Crystal & Symmetry & System & Theory & Remark & Electron band mass [m_e] & experiment \\
\hline
C$_{26}$H$_{8}$Br$_{2}$F$_{14}$N$_{2}$O$_{4}$ & P$\bar{1}$, no. 2 & - & rVV10 & doubtful: two programs disagree under rVV10 & 3.39 & - \\
Ga$_{2}$F$_{3}$ & C2/m, no. 12 & - & MS2 & - & 0.63 & - \\
AlCo$_{2}$Ta$_{2}$Sb & I$\bar{4}$2d, no. 122 & - & DFT-PBEsol & doubtful & 1.17 & - \\
ordered InSe$_{0.5}$S$_{0.5}$ & P$\bar{6}$m2, no. 187 & -1% biaxial strain in the (0001) plane & DFT (LDA) & - & 0.10 & - \\
CuZnHgBS4 & I-4 & on the lattice of CuZnHgBSe4 & DFT-PBEsol & doubtful: the gap is so narrow that the bands may be inverted & 0.07 & - \\
PbRb$_{2}$Br$_{2}$I$_{2}$ & I4/mmm, no. 139 & - & LDA (VWN) & - & 0.25 & - \\
In$_{3}$YB$_{4}$O$_{12}$ & R32, no. 155 & at 16 GPa & DFT (r2SCAN) & - & 0.51 & - \\
wurtzite cadmium(II) telluride & - & +1.2% shear strain between [11-20] and [1-100] & rSCAN & - & 0.09 & unstrained CdTe (F-43m): electron mass 0.093 m_e (conduction band edge) \\